Relaxed structures from a DFT study of interstitial Ag at the perfect screw dislocation in CdTe (F-43m)

They can include metastable forms and reference structures, such as a clean host or a free molecule. Learned potentials proposed many of the starting structures, and made any amorphous part.

The defect in the dipole's cell (AgCd288Te288, charge +1), relaxed in r2SCAN:
577
Lattice="24.4714 -22.6404 2.3182 23.7863 22.6404 -2.3204 0 0 18.5481" pbc="T T T"
Te 14.301 10.773 -1.09
Cd 33.04 11.878 -0.872
Cd 30.334 8.115 -0.799
Cd 17.008 11.603 -0.816
Te 17.063 14.413 -0.828
Te 27.676 7.125 -0.671
Cd 22.309 7.973 -0.658
Te 30.358 10.943 -0.709
Te 22.33 10.808 -0.638
Cd 24.989 11.795 -0.608
Cd 19.657 15.494 -0.477
Cd 27.649 15.613 -0.496
Te 24.991 14.627 -0.441
Te 19.655 18.321 -0.16
Te 27.591 18.439 -0.201
Cd 22.286 19.327 -0.114
Te 2.279 -0.457 0.269
Cd 4.934 0.522 0.306
Cd 45.119 0.399 0.4
Cd 14.449 -3.309 0.478
Te 10.292 -0.433 0.521
Te 42.474 -0.627 0.563
Te 4.899 3.349 0.565
Cd 39.752 4.191 0.842
Cd 7.565 4.296 0.755
Te 7.573 7.132 0.805
Te 36.416 -4.186 0.974
Cd 37.129 0.362 0.977
Te 39.74 7.03 1.016
Cd 36.16 -6.985 1.129
Te 37.077 3.225 1.103
Cd 10.26 8.017 1.075
Cd 12.962 11.726 1.205
Te 12.944 3.24 1.289
Cd 34.38 8.082 1.289
Cd 11.928 -6.95 1.429
Cd 12.916 0.406 1.397
Te 15.627 6.986 1.363
Te 34.377 10.915 1.423
Cd 15.633 4.15 1.529
Cd 31.654 4.374 1.507
Te 31.686 7.193 1.507
Te 18.336 10.728 1.534
Te 9.256 -7.926 1.635
Te 34.356 -0.291 1.561
Cd 18.311 7.898 1.56
Cd 29.001 11.86 1.623
Te 11.933 -4.116 1.738
Te 20.991 3.234 1.711
Te 29.01 3.369 1.709
Te 23.662 7.057 1.665
Cd 26.321 8.044 1.65
Te 26.34 10.876 1.704
Cd 20.989 11.728 1.684
Cd 34.095 -3.063 1.799
Te 18.338 -0.581 1.83
Cd 23.646 4.225 1.759
Te 20.994 14.56 1.837
Te 29.004 14.69 1.804
Cd 20.991 0.406 1.936
Cd 28.985 0.548 1.896
Cd 23.647 15.556 1.891
Cd 6.462 -3.218 2
Te 26.356 -0.468 1.992
Cd 26.238 19.373 2.146
Te 23.586 18.38 2.207
Te 23.835 -4.285 2.428
Cd 26.469 -3.279 2.393
Te 31.706 -4.241 2.451
Cd 18.508 -3.361 2.496
Te 6.279 -0.431 2.607
Cd 0.921 0.479 2.609
Te 46.521 -0.509 2.682
Te 29.351 -7.99 2.833
Cd 23.955 -7.107 2.763
Te 15.86 -4.304 2.803
Cd 8.926 0.543 2.844
Te 21.329 -19.403 2.948
Cd 23.996 -18.425 2.863
Te 26.684 -11.783 2.947
Te 21.294 -8.073 2.851
Cd 32.039 -7.087 2.926
Cd 41.105 0.329 2.913
Te 24.003 -15.588 2.982
Cd 26.672 -14.623 2.981
Cd 21.307 -10.906 2.989
Cd 29.355 -10.834 3.022
Cd 43.748 4.165 2.957
Cd 18.636 -14.685 3.118
Cd 15.931 -7.121 3.116
Te 41.075 3.188 3.132
Te 8.919 3.366 3.085
Te 18.636 -11.848 3.167
Te 34.738 -11.778 3.236
Cd 37.808 -3.325 3.251
Te 37.465 -8.077 3.443
Te 38.369 -0.529 3.356
Cd 35.75 4.251 3.431
Te 11.603 7.054 3.42
Cd 38.408 8.019 3.355
Cd 13.27 -10.798 3.534
Cd 11.598 4.212 3.573
Te 35.726 7.091 3.568
Te 14.303 10.785 3.551
Te 13.263 -7.961 3.703
Cd 14.292 7.947 3.661
Cd 40.185 -7.299 3.753
Te 14.296 -0.663 3.839
Te 33.032 3.45 3.797
Cd 30.334 8.115 3.836
Cd 16.993 11.669 3.837
Cd 33.039 11.879 3.762
Cd 32.957 0.647 3.874
Te 16.963 3.184 3.872
Te 19.653 6.98 3.892
Te 30.358 10.943 3.926
Te 17.001 14.502 3.861
Cd 7.892 -7.004 3.979
Te 40.255 -4.498 4.035
Cd 19.632 4.145 4.016
Cd 27.653 4.297 4.025
Te 27.676 7.126 3.965
Cd 22.312 7.971 3.983
Te 22.331 10.806 4.005
Cd 24.991 11.793 4.031
Cd 16.943 0.34 4.106
Te 25.002 3.302 4.085
Cd 27.649 15.611 4.142
Cd 10.465 -3.168 4.185
Te 30.354 -0.402 4.221
Te 24.99 14.625 4.199
Cd 19.647 15.495 4.154
Te 7.822 -4.168 4.281
Te 22.358 -0.525 4.279
Cd 25.001 0.476 4.293
Te 27.592 18.437 4.437
Cd 42.809 -3.323 4.475
Te 19.574 18.327 4.511
Cd 22.232 19.321 4.541
Te 27.798 -4.247 4.74
Cd 22.493 -3.332 4.728
Cd 30.394 -3.188 4.743
Te 19.851 -4.318 4.828
Te 2.277 -0.458 4.905
Cd 4.933 0.521 4.943
Cd 45.147 0.419 5.03
Te 25.314 -8.034 5.093
Cd 27.978 -7.072 5.128
Cd 14.449 -3.309 5.115
Te 25.359 -19.332 5.17
Cd 28.025 -18.362 5.206
Cd 19.945 -7.137 5.165
Te 42.475 -0.577 5.203
Te 10.292 -0.431 5.157
Te 4.899 3.348 5.203
Te 28.033 -15.525 5.302
Cd 22.646 -14.673 5.304
Te 22.657 -11.834 5.305
Cd 25.325 -10.872 5.258
Te 33.47 -7.927 5.295
Te 19.975 -15.635 5.422
Cd 30.706 -14.568 5.43
Te 30.731 -11.724 5.355
Te 17.28 -8.071 5.426
Cd 7.565 4.296 5.392
Te 7.575 7.133 5.442
Cd 17.291 -10.902 5.495
Cd 33.418 -10.789 5.524
Cd 39.769 4.207 5.473
Cd 36.187 -7.096 5.749
Te 36.487 -4.236 5.748
Cd 37.081 0.524 5.683
Te 39.746 7.044 5.651
Cd 10.263 8.02 5.712
Te 14.607 -11.785 5.823
Te 37.062 3.345 5.767
Te 12.945 3.244 5.925
Cd 34.385 8.071 5.902
Cd 12.966 11.725 5.852
Cd 12.916 0.41 6.033
Te 15.629 6.992 6.001
Cd 11.928 -6.95 6.064
Cd 31.663 4.365 6.126
Te 31.691 7.185 6.135
Te 34.379 10.906 6.051
Te 34.342 -0.239 6.198
Cd 15.634 4.154 6.165
Cd 18.308 7.921 6.194
Te 18.327 10.755 6.17
Te 9.256 -7.927 6.271
Te 20.994 3.232 6.348
Te 29.014 3.371 6.341
Te 23.665 7.055 6.304
Cd 26.324 8.042 6.289
Te 26.343 10.874 6.341
Cd 20.988 11.737 6.32
Cd 29.004 11.858 6.26
Te 11.933 -4.116 6.375
Cd 34.128 -2.989 6.394
Cd 23.649 4.223 6.398
Te 29.006 14.688 6.441
Te 18.339 -0.581 6.468
Cd 28.988 0.552 6.523
Te 20.982 14.571 6.471
Cd 23.641 15.555 6.527
Cd 6.463 -3.218 6.636
Te 26.359 -0.466 6.627
Cd 20.993 0.403 6.575
Ag 40.191 -4.593 6.681
Te 23.579 18.381 6.837
Cd 26.233 19.372 6.778
Cd 26.458 -3.277 7.032
Te 23.829 -4.286 7.066
Te 31.772 -4.228 7.075
Cd 18.51 -3.361 7.134
Te 6.279 -0.431 7.244
Cd 0.919 0.474 7.245
Te 46.513 -0.511 7.32
Cd 23.956 -7.108 7.399
Te 15.862 -4.304 7.439
Cd 23.999 -18.419 7.498
Te 21.295 -8.071 7.488
Te 29.36 -7.98 7.467
Cd 8.926 0.543 7.481
Te 21.328 -19.389 7.579
Te 24.004 -15.582 7.617
Cd 26.674 -14.619 7.617
Te 26.688 -11.778 7.583
Cd 21.31 -10.904 7.625
Cd 32.049 -7.087 7.564
Cd 41.109 0.358 7.588
Cd 29.359 -10.827 7.657
Te 8.919 3.366 7.722
Cd 18.642 -14.676 7.753
Te 18.638 -11.842 7.804
Cd 15.931 -7.121 7.752
Te 41.08 3.21 7.772
Te 34.741 -11.772 7.875
Cd 37.914 -3.246 8.023
Te 38.359 -0.46 8.006
Cd 38.414 8.028 7.993
Te 37.474 -8.07 8.104
Cd 35.722 4.314 8.104
Te 11.601 7.055 8.058
Cd 13.27 -10.799 8.168
Cd 11.597 4.212 8.21
Te 35.719 7.14 8.215
Te 14.305 10.782 8.193
Te 13.263 -7.962 8.338
Cd 14.291 7.943 8.3
Te 33.02 3.462 8.438
Cd 33.044 11.873 8.392
Cd 40.171 -7.218 8.513
Te 14.296 -0.662 8.475
Cd 32.932 0.662 8.533
Te 16.963 3.186 8.508
Te 19.652 6.985 8.52
Cd 30.342 8.109 8.468
Cd 16.992 11.669 8.49
Cd 7.894 -7.005 8.615
Cd 19.631 4.15 8.648
Te 27.682 7.122 8.601
Cd 22.311 7.974 8.617
Te 22.332 10.808 8.637
Te 30.363 10.937 8.56
Te 17.005 14.498 8.555
Cd 16.942 0.342 8.742
Te 25.008 3.301 8.723
Cd 27.66 4.294 8.663
Cd 24.992 11.794 8.667
Cd 10.464 -3.169 8.821
Te 24.99 14.626 8.831
Cd 19.65 15.496 8.806
Cd 27.649 15.612 8.777
Te 7.821 -4.17 8.917
Te 22.365 -0.526 8.916
Te 30.342 -0.407 8.855
Cd 25.008 0.476 8.933
Te 27.587 18.438 9.071
Cd 42.749 -3.352 9.191
Te 19.613 18.323 9.169
Cd 22.257 19.324 9.188
Te 40.149 -4.478 9.344
Te 27.806 -4.247 9.367
Cd 22.499 -3.332 9.372
Cd 30.405 -3.196 9.36
Te 19.855 -4.316 9.467
Te 2.277 -0.459 9.541
Cd 4.933 0.521 9.58
Te 25.317 -8.031 9.729
Cd 45.151 0.422 9.672
Te 25.355 -19.336 9.806
Cd 28.021 -18.366 9.842
Cd 19.948 -7.135 9.803
Cd 27.981 -7.071 9.764
Cd 14.45 -3.309 9.751
Te 42.484 -0.577 9.85
Te 10.291 -0.433 9.795
Te 4.899 3.348 9.838
Cd 19.973 -18.467 9.917
Te 28.03 -15.528 9.939
Cd 22.65 -14.668 9.942
Te 22.659 -11.829 9.941
Cd 25.327 -10.869 9.895
Te 33.446 -7.944 9.937
Te 30.724 -11.729 9.993
Cd 7.565 4.296 10.029
Te 19.978 -15.627 10.059
Cd 30.703 -14.573 10.067
Cd 17.294 -10.897 10.133
Te 17.283 -8.066 10.063
Cd 39.773 4.221 10.122
Te 7.576 7.133 10.079
Cd 33.411 -10.806 10.169
Te 36.355 -4.243 10.305
Te 39.749 7.056 10.29
Cd 36.149 -7.114 10.4
Cd 37.071 0.567 10.356
Te 37.058 3.38 10.412
Cd 10.263 8.022 10.351
Te 14.61 -11.776 10.46
Cd 12.971 11.736 10.491
Te 12.944 3.242 10.562
Te 15.627 6.989 10.64
Cd 34.379 8.09 10.56
Cd 11.93 -6.951 10.7
Cd 12.915 0.408 10.67
Te 34.377 10.922 10.695
Cd 15.632 4.152 10.803
Cd 31.66 4.369 10.776
Te 31.69 7.189 10.778
Cd 18.31 7.907 10.83
Te 18.335 10.738 10.806
Te 9.258 -7.931 10.904
Te 34.33 -0.206 10.852
Te 23.667 7.056 10.937
Cd 26.327 8.041 10.922
Cd 29.008 11.856 10.893
Te 11.934 -4.117 11.009
Te 20.995 3.231 10.978
Te 29.015 3.366 10.982
Cd 23.65 4.224 11.032
Te 26.347 10.873 10.974
Cd 20.991 11.731 10.959
Cd 34.056 -2.943 11.052
Te 18.339 -0.58 11.103
Te 20.997 14.562 11.109
Te 29.009 14.687 11.073
Cd 20.994 0.403 11.208
Cd 28.996 0.547 11.172
Cd 23.649 15.556 11.164
Cd 6.459 -3.22 11.272
Te 26.365 -0.468 11.267
Cd 26.236 19.373 11.419
Te 23.586 18.379 11.487
Te 23.846 -4.281 11.704
Te 31.735 -4.237 11.717
Cd 26.483 -3.278 11.674
Cd 18.509 -3.36 11.77
Te 6.277 -0.432 11.882
Cd 0.925 0.477 11.883
Cd 23.961 -7.103 12.037
Te 46.523 -0.507 11.958
Cd 24.001 -18.417 12.136
Te 21.3 -8.067 12.125
Te 29.353 -7.981 12.106
Te 15.861 -4.303 12.076
Cd 8.924 0.541 12.118
Te 21.33 -19.386 12.22
Te 26.686 -11.778 12.22
Cd 32.045 -7.093 12.217
Cd 41.094 0.344 12.229
Te 24.004 -15.581 12.255
Cd 26.674 -14.619 12.255
Cd 21.314 -10.899 12.262
Cd 29.356 -10.828 12.297
Cd 18.647 -14.67 12.391
Te 18.641 -11.836 12.441
Cd 15.932 -7.119 12.39
Te 41.079 3.203 12.41
Te 8.918 3.365 12.359
Te 34.744 -11.771 12.516
Cd 37.843 -3.289 12.512
Te 38.353 -0.487 12.619
Cd 38.415 8.033 12.634
Te 37.469 -8.061 12.736
Te 11.601 7.052 12.695
Cd 13.271 -10.794 12.807
Cd 11.596 4.21 12.847
Cd 35.725 4.316 12.767
Te 14.297 10.786 12.834
Te 35.721 7.143 12.861
Cd 14.289 7.948 12.938
Te 13.264 -7.957 12.976
Cd 33.041 11.878 13.039
Te 14.295 -0.664 13.111
Te 16.963 3.181 13.144
Te 33.021 3.47 13.087
Cd 30.338 8.113 13.11
Cd 16.985 11.674 13.109
Te 17.013 14.498 13.144
Cd 40.14 -7.126 13.163
Cd 7.897 -7.008 13.249
Cd 32.943 0.669 13.215
Te 19.66 6.969 13.15
Te 27.679 7.124 13.239
Te 30.36 10.941 13.2
Cd 19.634 4.135 13.283
Cd 27.657 4.296 13.3
Cd 22.314 7.97 13.253
Te 22.338 10.804 13.274
Cd 24.997 11.791 13.301
Cd 16.942 0.338 13.378
Te 25.005 3.302 13.358
Cd 19.649 15.508 13.429
Cd 27.657 15.609 13.411
Te 7.826 -4.172 13.549
Cd 10.468 -3.169 13.455
Te 30.352 -0.408 13.504
Te 25 14.623 13.465
Te 22.361 -0.524 13.552
Cd 25.005 0.477 13.567
Te 27.603 18.436 13.702
Te 40.127 -4.351 13.765
Cd 42.758 -3.319 13.809
Te 19.583 18.324 13.794
Cd 22.225 19.322 13.823
Te 27.824 -4.241 14.016
Cd 22.497 -3.33 14.001
Cd 30.432 -3.194 14.033
Te 19.854 -4.315 14.101
Te 2.276 -0.459 14.182
Cd 4.932 0.52 14.219
Cd 45.156 0.43 14.308
Te 25.359 -19.333 14.443
Te 25.319 -8.029 14.368
Cd 19.949 -7.134 14.44
Cd 27.983 -7.066 14.407
Cd 14.449 -3.309 14.389
Te 10.291 -0.434 14.431
Cd 28.025 -18.364 14.479
Cd 25.329 -10.867 14.534
Te 42.492 -0.553 14.491
Te 4.898 3.347 14.477
Cd 19.969 -18.468 14.558
Te 28.03 -15.528 14.576
Cd 22.651 -14.667 14.58
Te 22.661 -11.828 14.579
Te 30.722 -11.73 14.63
Te 33.442 -7.946 14.581
Te 19.979 -15.627 14.696
Cd 30.703 -14.573 14.704
Te 17.283 -8.064 14.7
Cd 7.564 4.295 14.667
Te 7.574 7.131 14.716
Cd 17.296 -10.895 14.771
Cd 33.408 -10.804 14.808
Cd 39.778 4.219 14.76
Te 36.377 -4.262 14.909
Te 39.751 7.055 14.927
Cd 36.149 -7.109 15.045
Cd 37.138 0.54 15.016
Cd 10.261 8.019 14.988
Te 14.611 -11.772 15.098
Te 37.073 3.357 15.054
Cd 12.96 11.762 15.128
Te 12.943 3.24 15.198
Cd 34.38 8.085 15.206
Cd 11.929 -6.95 15.339
Cd 12.914 0.406 15.307
Te 15.628 6.983 15.273
Te 34.377 10.918 15.337
Cd 15.632 4.148 15.439
Cd 31.656 4.374 15.422
Te 31.687 7.194 15.418
Te 18.346 10.718 15.411
Te 9.256 -7.926 15.545
Te 34.37 -0.19 15.511
Cd 18.314 7.891 15.455
Cd 29.004 11.858 15.533
Te 11.933 -4.116 15.648
Te 20.993 3.231 15.62
Te 29.011 3.37 15.619
Te 23.664 7.055 15.577
Cd 26.324 8.042 15.561
Te 26.343 10.874 15.616
Cd 20.991 11.739 15.588
Te 18.339 -0.581 15.741
Cd 23.648 4.223 15.67
Te 21 14.568 15.735
Te 29.006 14.689 15.716
Cd 34.167 -2.926 15.797
Cd 20.993 0.403 15.847
Cd 28.988 0.551 15.808
Cd 23.653 15.553 15.794
Cd 6.472 -3.219 15.905
Te 26.358 -0.466 15.902
Cd 26.255 19.377 16.045
Te 23.609 18.379 16.095
Te 23.834 -4.283 16.337
Cd 38.801 -3.53 16.284
Cd 26.465 -3.277 16.302
Te 31.798 -4.214 16.372
Cd 18.51 -3.361 16.407
Te 6.28 -0.433 16.518
Cd 0.916 0.473 16.523
Te 46.514 -0.509 16.599
Te 29.363 -7.972 16.745
Cd 23.959 -7.105 16.674
Te 15.862 -4.303 16.713
Cd 24.007 -18.412 16.773
Te 21.297 -8.068 16.762
Cd 8.925 0.541 16.755
Te 21.338 -19.379 16.855
Te 24.008 -15.577 16.893
Cd 26.678 -14.614 16.892
Te 26.69 -11.774 16.858
Cd 21.314 -10.9 16.899
Cd 29.361 -10.819 16.934
Cd 32.054 -7.077 16.865
Cd 41.073 0.366 16.875
Cd 18.648 -14.671 17.029
Cd 15.932 -7.12 17.027
Te 41.093 3.215 17.049
Te 8.918 3.364 16.996
Te 18.641 -11.837 17.078
Te 34.742 -11.776 17.151
Te 38.441 -0.69 17.16
Te 11.598 7.047 17.331
Cd 38.414 8.024 17.272
Cd 13.271 -10.795 17.446
Te 37.466 -8.05 17.386
Cd 35.735 4.291 17.409
Cd 11.596 4.206 17.484
Te 35.724 7.121 17.501
Te 13.263 -7.958 17.615
Cd 14.286 7.939 17.571
Cd 40.182 -7.131 17.744
Te 14.295 -0.663 17.749
Te 33.02 3.468 17.726
Te 16.963 3.182 17.782
Te 19.651 6.979 17.795
Cd 7.894 -7.005 17.89
Cd 32.942 0.667 17.85
Cd 19.631 4.145 17.923
Cd 27.655 4.296 17.939
Cd 16.942 0.339 18.016
Te 25.003 3.302 17.997
Cd 10.465 -3.169 18.096
Te 30.344 -0.402 18.136
Te 7.823 -4.169 18.192
Te 22.36 -0.525 18.191
Cd 25.003 0.476 18.205
Cd 42.628 -3.458 18.445
Te 40.045 -4.476 18.544
Te 27.802 -4.247 18.642
Cd 22.496 -3.331 18.641
Cd 30.401 -3.192 18.637
Te 19.853 -4.317 18.74
Te 25.315 -8.031 19.005
Cd 27.981 -7.071 19.042
Te 25.356 -19.336 19.081
Cd 28.022 -18.364 19.116
Cd 19.947 -7.136 19.077
Cd 19.982 -18.465 19.197
Te 28.031 -15.528 19.213
Cd 22.652 -14.666 19.218
Te 22.66 -11.828 19.217
Cd 25.328 -10.868 19.17
Te 33.468 -7.934 19.216
Te 19.981 -15.626 19.335
Cd 30.703 -14.57 19.339
Te 30.727 -11.727 19.266
Te 17.282 -8.068 19.337
Cd 17.293 -10.899 19.408
Cd 33.413 -10.79 19.436
Te 14.609 -11.78 19.736
